DFT results

| compound | space group | method | remark | result |
|---|---|---|---|---|
| MgCo₃MnO₈ | No. 5 | r²SCAN+U | - | elastic constant (C11) 349 GPa; elastic constant (C12) 91.9 GPa; elastic constant (C13) 39.9 GPa; elastic constant (C22) 356 GPa; elastic constant (C23) 42.9 GPa; elastic constant (C33) 135 GPa |
| MgIrSn | No. 62 | r²SCAN | - | bulk modulus 94 GPa |
| NaGaUO₅ | No. 15 | r²SCAN shifted to the HSE06 gap | - | onset of direct absorption at 1 per μm 4.35 eV; computed onset above band gap 0.48 eV; onset of direct absorption at 10 per μm 4.66 eV; direct absorption at 589 nm 0.00 per μm; efficiency of an ideal solar cell 0.5 μm thick by direct absorption 0.0 % |
| Na₆TeO₆ | No. 148 | r²SCAN shifted to the HSE06 gap | - | refractive index at long wavelengths 1.66; electronic permittivity 2.74; refractive index at 589 nm 1.69; birefringence at long wavelengths 0.042; birefringence at 589 nm 0.047; Abbe number 30 |
| C₁₄H₂₈N₂O₄ | No. 2 | r²SCAN+rVV10 | - | computed band gap 3.17 eV |
| KLiU₂S₄ | No. 63 | r²SCAN | - | formation energy -1.79 eV/atom |
| BiPd₂O₄ | No. 2 | HSE06 + SOC | - | electron mass in the lightest direction 0.59 m_e; electron mass in the heaviest direction 7.0 m_e; electron density of states mass 2.9 m_e; effective density of conduction states at 300 K 1.2e+20 per cm³; hole mass 0.99 m_e; hole mass in the lightest direction 0.35 m_e |
| MnRh₄Ga₅ | No. 123 | r²SCAN | - | electrons per atom (filled shells, Ga 4p) 2.1; band centre from the Fermi level (filled shells, Ga 4p) -4.63 eV |
| AsPO₄ | No. 11 | r²SCAN+rVV10 | - | nearest neighbours (P–O) 1.51 Å; nearest neighbours (As–O) 1.80 Å |
| Pd3In2 | P63/mmc | r²SCAN | - | reflectance (450 nm) 58 %; reflectance (550 nm) 65 %; reflectance (633 nm) 67 %; reflectance (650 nm) 68 % |
| Ti2MnRh9 | P4/mmm | r²SCAN | metallic, and in good metals electrons carry most of the heat | bulk over shear modulus 1.84; longitudinal sound speed 6.20 km/s; transverse sound speed 3.48 km/s; mean sound speed 3.87 km/s; Debye temperature 480 K; minimum lattice thermal conductivity 1.3 W/(m K) |
| BiAl₂SbO₈ | No. 65 | r²SCAN | - | electrons per atom (filled shells, Bi 6s) 1.0; band centre from the valence band top (filled shells, Bi 6s) -9.64 eV; electrons per atom (filled shells, Bi 6p) 1.1; band centre from the valence band top (filled shells, Bi 6p) -4.84 eV; electrons per atom (filled shells, Al 3p) 0.7; band centre from the valence band top (filled shells, Al 3p) -4.08 eV |
| NaCaI₃ | No. 188 | r²SCAN+rVV10 | - | quadrupole coupling size (Ca) 0.523 MHz; highest NQR line (Ca) 0.112 MHz; field gradient Vzz (I) -11.9 ×10²¹ V/m²; field gradient's asymmetry (I) 0.23; quadrupole coupling size (I) 198 MHz; highest NQR line (I) 58.7 MHz |
| LaMg3Ag | Pnma | r²SCAN | - | states at the Fermi level per eV per atom of its element (La 5d) 1.49; states at the Fermi level per eV per atom of its element (La 4f) 0.12; states at the Fermi level per eV per atom of its element (Ag 4d) 0.035 |
| Zn2Ga8Al | C2/m | r²SCAN | - | formation energy 0.10 eV/atom |
| LaFe₂Al₂B | No. 123 | r²SCAN | - | resistivity times mean free path along worst axis 50.2 ×10⁻¹⁶ Ω m² |